Simulation summary

| formula | space group | functional | density of states within about 0.2 eV of the Fermi energy [states/eV per atom] | degree of spin polarisation around EF [%] | maximum site-projected spin moment [μ_B] |
|---|---|---|---|---|---|
| Hf2Mn2N | Cmmm | DFT-HSE06 | 0.440 | -10.76 | 3.816 |